Relaxed structures from a DFT study of CHC(O)CCHC adsorbed on Ir(100)

They can include metastable forms and reference structures, such as a clean host or a free molecule. Learned potentials proposed many of the starting structures, and made any amorphous part.

A slab (C5H2Ir80O), relaxed in rev-vdW-DF2 with the first 48 atoms held:
88
Lattice="10.9144 0 0 0 10.9144 0 0 0 25" pbc="T T F"
Ir 0 0 6
Ir 2.729 0 6
Ir 5.457 0 6
Ir 8.186 0 6
Ir 0 2.729 6
Ir 2.729 2.729 6
Ir 5.457 2.729 6
Ir 8.186 2.729 6
Ir 0 5.457 6
Ir 2.729 5.457 6
Ir 5.457 5.457 6
Ir 8.186 5.457 6
Ir 0 8.186 6
Ir 2.729 8.186 6
Ir 5.457 8.186 6
Ir 8.186 8.186 6
Ir 1.364 1.364 7.929
Ir 4.093 1.364 7.929
Ir 6.822 1.364 7.929
Ir 9.55 1.364 7.929
Ir 1.364 4.093 7.929
Ir 4.093 4.093 7.929
Ir 6.822 4.093 7.929
Ir 9.55 4.093 7.929
Ir 1.364 6.822 7.929
Ir 4.093 6.822 7.929
Ir 6.822 6.822 7.929
Ir 9.55 6.822 7.929
Ir 1.364 9.55 7.929
Ir 4.093 9.55 7.929
Ir 6.822 9.55 7.929
Ir 9.55 9.55 7.929
Ir 0 0 9.859
Ir 2.729 0 9.859
Ir 5.457 0 9.859
Ir 8.186 0 9.859
Ir 0 2.729 9.859
Ir 2.729 2.729 9.859
Ir 5.457 2.729 9.859
Ir 8.186 2.729 9.859
Ir 0 5.457 9.859
Ir 2.729 5.457 9.859
Ir 5.457 5.457 9.859
Ir 8.186 5.457 9.859
Ir 0 8.186 9.859
Ir 2.729 8.186 9.859
Ir 5.457 8.186 9.859
Ir 8.186 8.186 9.859
Ir 1.363 1.362 11.806
Ir 4.097 1.372 11.8
Ir 6.812 1.368 11.812
Ir 9.527 1.352 11.785
Ir 1.361 4.098 11.826
Ir 4.079 4.091 11.837
Ir 6.814 4.092 11.824
Ir 9.547 4.083 11.824
Ir 1.369 6.831 11.824
Ir 4.101 6.833 11.807
Ir 6.831 6.822 11.82
Ir 9.569 6.8 11.845
Ir 6.823 9.544 11.817
Ir 9.549 9.542 11.815
Ir 1.366 9.565 11.814
Ir 4.096 9.561 11.812
Ir 2.742 0.024 13.628
Ir 5.455 0.004 13.634
Ir 10.899 0.009 13.619
Ir 5.442 2.724 13.64
Ir 8.176 2.713 13.635
Ir 5.46 5.468 13.634
Ir 8.174 5.451 13.643
Ir 5.454 8.194 13.636
Ir 8.194 8.189 13.642
Ir 8.18 10.912 13.633
Ir 10.856 2.677 13.72
Ir 2.801 5.514 13.694
Ir 0.01 8.219 13.705
Ir 2.737 8.227 13.694
Ir 2.741 2.748 13.774
Ir 10.852 5.482 13.767
C 1.311 3.261 14.97
C 1.484 5.659 15.244
C 1.393 8.188 15.276
C 0.907 4.436 15.691
H 1.378 9.067 15.935
C 1.353 6.919 16.058
H 0.271 4.379 16.582
O 1.217 6.884 17.269

A slab (C5H2Ir80O), relaxed in rev-vdW-DF2 with the first 48 atoms held:
88
Lattice="10.9144 0 0 0 10.9144 0 0 0 25" pbc="T T F"
Ir 0 0 6
Ir 2.729 0 6
Ir 5.457 0 6
Ir 8.186 0 6
Ir 0 2.729 6
Ir 2.729 2.729 6
Ir 5.457 2.729 6
Ir 8.186 2.729 6
Ir 0 5.457 6
Ir 2.729 5.457 6
Ir 5.457 5.457 6
Ir 8.186 5.457 6
Ir 0 8.186 6
Ir 2.729 8.186 6
Ir 5.457 8.186 6
Ir 8.186 8.186 6
Ir 1.364 1.364 7.929
Ir 4.093 1.364 7.929
Ir 6.822 1.364 7.929
Ir 9.55 1.364 7.929
Ir 1.364 4.093 7.929
Ir 4.093 4.093 7.929
Ir 6.822 4.093 7.929
Ir 9.55 4.093 7.929
Ir 1.364 6.822 7.929
Ir 4.093 6.822 7.929
Ir 6.822 6.822 7.929
Ir 9.55 6.822 7.929
Ir 1.364 9.55 7.929
Ir 4.093 9.55 7.929
Ir 6.822 9.55 7.929
Ir 9.55 9.55 7.929
Ir 0 0 9.859
Ir 2.729 0 9.859
Ir 5.457 0 9.859
Ir 8.186 0 9.859
Ir 0 2.729 9.859
Ir 2.729 2.729 9.859
Ir 5.457 2.729 9.859
Ir 8.186 2.729 9.859
Ir 0 5.457 9.859
Ir 2.729 5.457 9.859
Ir 5.457 5.457 9.859
Ir 8.186 5.457 9.859
Ir 0 8.186 9.859
Ir 2.729 8.186 9.859
Ir 5.457 8.186 9.859
Ir 8.186 8.186 9.859
Ir 1.357 1.361 11.796
Ir 4.087 1.355 11.804
Ir 6.822 1.353 11.794
Ir 9.555 1.363 11.802
Ir 1.369 4.102 11.818
Ir 4.091 4.08 11.811
Ir 6.825 4.088 11.804
Ir 9.557 4.098 11.815
Ir 4.092 6.822 11.839
Ir 6.815 6.817 11.822
Ir 9.553 6.816 11.816
Ir 1.359 9.542 11.829
Ir 4.089 9.549 11.84
Ir 6.81 9.532 11.824
Ir 9.545 9.542 11.815
Ir 1.388 6.836 11.85
Ir 5.493 0.015 13.636
Ir 8.183 0.002 13.627
Ir 10.884 0.012 13.631
Ir 2.724 2.714 13.616
Ir 5.474 2.697 13.617
Ir 8.189 2.719 13.626
Ir 10.91 2.73 13.632
Ir 0.004 5.449 13.645
Ir 8.188 5.447 13.633
Ir 8.176 8.18 13.638
Ir 10.881 8.181 13.639
Ir 2.721 0.119 13.749
Ir 2.753 5.409 13.719
Ir 5.488 5.394 13.682
Ir 5.493 8.178 13.737
Ir 2.625 8.082 13.869
C 2.932 9.825 15.094
C 4.163 5.338 15.271
C 4.25 7.862 15.322
H 4.141 4.438 15.899
C 3.3 8.765 15.913
C 4.374 6.563 16.081
H 2.804 8.534 16.862
O 4.605 6.553 17.279
